Compound	Symmetry	Theory	Result	experimental value
SrV$_{2}$O$_{6}$	Pmn2$_{1}$, No. 31	DFT-HSE06	calculated smallest valence-to-conduction band separation at the same k-point 4.55 eV	-
Cs$_{3}$NiO$_{2}$(O$_{2}$)	P$\bar{1}$, No. 2	r2SCAN+U	calculated smallest valence-to-conduction band separation at the same k-point 0.40 eV	-
CsNiF4	P4/mmm	r2SCAN+U	calculated smallest valence-to-conduction band separation at the same k-point 1.72 eV	-
Hf$_{3}$As$_{4}$P$_{2}$S$_{6}$	C2/m, No. 12	DFT-HSE06	calculated smallest valence-to-conduction band separation at the same k-point 1.10 eV	-
CsMgFeTe3	Cmcm	DFT-r2SCAN	calculated smallest valence-to-conduction band separation at the same k-point 1.07 eV	-
ferroelectric CsH$_{2}$PO$_{4}$	-	DFT-HSE06	calculated smallest valence-to-conduction band separation at the same k-point 7.16 eV	-
BaBi$_{2}$S$_{4}$	R$\bar{3}$m, No. 166	DFT-HSE06	calculated smallest valence-to-conduction band separation at the same k-point 1.67 eV	-
LiTl$_{2}$CuS$_{2}$	P$\bar{4}$m2, No. 115	DFT-HSE06	calculated smallest valence-to-conduction band separation at the same k-point 1.14 eV	-
Li$_{2}$ScInBr$_{6}$	P$\bar{3}$, No. 147	DFT-HSE06	calculated smallest valence-to-conduction band separation at the same k-point 3.57 eV	-
FeSe	P4/nmm	DFT-HSE06	calculated smallest valence-to-conduction band separation at the same k-point 1.65 eV	-
Ba$_{2}$OTe	P3$_{1}$21, No. 152	DFT-HSE06	calculated smallest valence-to-conduction band separation at the same k-point 3.18 eV; crystallographic density D$_{x}$ 4.72 g/cm³; energy relative to the most stable decomposition products 63 meV atom⁻¹	Ba2OTe (P4/nmm): optical gap 3.0 eV (approximate value)
Mg$_{2}$SiS$_{4}$	I$\bar{4}$, No. 82	DFT-r2SCAN	calculated smallest valence-to-conduction band separation at the same k-point 3.73 eV	-
SrLu$_{2}$O$_{4}$	P2/m, No. 10	DFT-HSE06	calculated smallest valence-to-conduction band separation at the same k-point 4.50 eV; crystallographic density D$_{x}$ 7.34 g/cm³; energy relative to the most stable decomposition products 137 meV atom⁻¹	-
Na$_{2}$LaBiS$_{4}$	C2, No. 5	r2SCAN+rVV10	calculated smallest valence-to-conduction band separation at the same k-point 1.72 eV	-
AuAsF$_{6}$	R$\bar{3}$m, No. 166	DFT-HSE06	calculated smallest valence-to-conduction band separation at the same k-point 3.08 eV	-
VTcF$_{6}$	R$\bar{3}$, No. 148	DFT-HSE06	calculated smallest valence-to-conduction band separation at the same k-point 1.77 eV; crystallographic density D$_{x}$ 3.68 g/cm³	-
BiHgO$_{2}$I	Pnma, No. 62	DFT-HSE06	calculated smallest valence-to-conduction band separation at the same k-point 2.40 eV	-
CsCu2As	I41/amd	DFT-HSE06	calculated smallest valence-to-conduction band separation at the same k-point 2.03 eV; crystallographic density D$_{x}$ 4.57 g/cm³; energy relative to the most stable decomposition products 45 meV atom⁻¹	-
UN2	Pnma	DFT-r2SCAN	calculated smallest valence-to-conduction band separation at the same k-point 0.84 eV	-
MgS$_{2}$O$_{7}$	C2, No. 5	DFT-HSE06	calculated smallest valence-to-conduction band separation at the same k-point 8.01 eV; crystallographic density D$_{x}$ 2.74 g/cm³; energy relative to the most stable decomposition products 33 meV atom⁻¹	-
SrFe2O4	P-31m	DFT-r2SCAN	calculated smallest valence-to-conduction band separation at the same k-point 2.82 eV	-
Th$_{3}$O$_{4}$S$_{2}$	P4/nmm, No. 129	DFT-HSE06	calculated smallest valence-to-conduction band separation at the same k-point 2.25 eV	-
RbLiCd3S4	Cm	DFT-HSE06	calculated smallest valence-to-conduction band separation at the same k-point 2.62 eV	-
FeSi2O5(OH)	P-1	r2SCAN+U	calculated smallest valence-to-conduction band separation at the same k-point 2.86 eV	-